gallium mononitride, Mn$_\text{Ga}$-S$_\text{N}$, charge 0, spin 5/2, about Cs symmetry, nucleus: Ga with 4 N at 1.90 to 1.96 Å, 3.22 Å from the atom with the most spin, mean of 2 alike
functional: DFT-HSE06
⁶⁹Ga quadrupole coupling constant: -12.1 MHz
quadrupolar asymmetry parameter η$_Q$: 0.56
spin density integrated over the atom's Voronoi cell: 0.010 electrons
s-projected spin magnetization within the atom's PAW sphere: 0.003 electrons
atomic p spin population ρ$_p$ (PAW sphere): 0.004 electrons
d contribution to the site's PAW-sphere spin magnetisation: 0.003 electrons

β-Ga2O3 in C2/m, Cl on O's site next to N on O's site, charge +1, spin 1/2, on the O site with 3 Ga at a mean 1.91 Å and the O site with 3 Ga at a mean 1.87 Å, about C1 symmetry, nucleus: Ga with 3 O at 1.83 to 1.86 Å and 1 N at 1.89 Å, 1.89 Å from the atom with the most spin
functional: DFT-HSE06
⁶⁹Ga quadrupole coupling constant: 15.4 MHz
quadrupolar asymmetry parameter η$_Q$: 0.31
spin density integrated over the atom's Voronoi cell: -0.001 electrons
s-projected spin magnetization within the atom's PAW sphere: -0.007 electrons
atomic p spin population ρ$_p$ (PAW sphere): -0.010 electrons
d contribution to the site's PAW-sphere spin magnetisation: 0.009 electrons